DFT results

- amorphous Si22.7B6.5Ge5.2O65.6: r2SCAN (remark: a learned potential made the glass) total dielectric constant (electronic + ionic) 3.74
- amorphous B61Si39 oxide: r2SCAN (remark: a learned potential made the glass) total dielectric constant (electronic + ionic) 3.49
- amorphous Al82Hf12Si6 oxynitride with 25% N: r2SCAN (remark: a learned potential made the glass) total dielectric constant (electronic + ionic) 10.2
- amorphous Zr70Si20Al10 oxide: r2SCAN (remark: a learned potential made the glass) total dielectric constant (electronic + ionic) 16.5
- amorphous Al22.9Hf6.4La5.3Nb3O62.5: r2SCAN (remark: a learned potential made the glass) total dielectric constant (electronic + ionic) 14.4
- amorphous Si28.2Y6.2O65.6: r2SCAN (remark: a learned potential made the glass) total dielectric constant (electronic + ionic) 5.80
- amorphous Hf78Zr12Si10 oxide: r2SCAN (remark: a learned potential made the glass) total dielectric constant (electronic + ionic) 17.8
- amorphous germanium-selenium-sulfur (19 at.% Ge, 49 at.% Se and 32 at.% S): r2SCAN (remark: a learned potential made the glass) total dielectric constant (electronic + ionic) 6.51
- amorphous La22.4Al8.3Ti4.2Nb3O62: r2SCAN (remark: a learned potential made the glass) total dielectric constant (electronic + ionic) 20.0
- amorphous Zn77Hf23 oxide: r2SCAN (remark: a learned potential made the glass) total dielectric constant (electronic + ionic) 15.2
- amorphous Y11.4Hf10.7Al9.6Si5.2O63.2: r2SCAN (remark: a learned potential made the glass) total dielectric constant (electronic + ionic) 13.8
- amorphous Al18.4Ta6.4Ti6Si4.6O64.7: r2SCAN (remark: a learned potential made the glass) total dielectric constant (electronic + ionic) 11.3
- amorphous B19.8Si11.4Ti5.5O63.4: r2SCAN (remark: a learned potential made the glass) total dielectric constant (electronic + ionic) 4.84
- amorphous Ge48As14Te30Se8: r2SCAN (remark: a learned potential made the glass) total dielectric constant (electronic + ionic) 24.4
- amorphous In20.3Sn12Ga5.3O62.4: r2SCAN (remark: a learned potential made the glass) total dielectric constant (electronic + ionic) 15.1
- amorphous Zr58Hf33Al9 oxide: r2SCAN (remark: a learned potential made the glass) total dielectric constant (electronic + ionic) 19.9
- amorphous Si65La35 oxynitride with 43% N: r2SCAN (remark: a learned potential made the glass) total dielectric constant (electronic + ionic) 15.0
- amorphous Ga24.9Zn18.8O56.2: r2SCAN (remark: a learned potential made the glass) total dielectric constant (electronic + ionic) 11.3
- amorphous Al44Ti33Si17La6 oxide: r2SCAN (remark: a learned potential made the glass) total dielectric constant (electronic + ionic) 12.9
- amorphous Hf27.3Al7.3O65.5: r2SCAN (remark: a learned potential made the glass) total dielectric constant (electronic + ionic) 16.1
- amorphous Zr18.4Ta7Al5.7Lu2.3O66.5: r2SCAN (remark: a learned potential made the glass) total dielectric constant (electronic + ionic) 20.7
- amorphous Ga22.7In8.5Si7.3O61.5: r2SCAN (remark: a learned potential made the glass) total dielectric constant (electronic + ionic) 11.6
- a-Ge0.68Pb0.14La0.1Ti0.08O1.81: r2SCAN (remark: a learned potential made the glass) total dielectric constant (electronic + ionic) 11.7
- amorphous germanium-arsenic-tellurium-selenium (22 at.% Ge, 27 at.% As, 9 at.% Te and 42 at.% Se): r2SCAN (remark: a learned potential made the glass) total dielectric constant (electronic + ionic) 12.8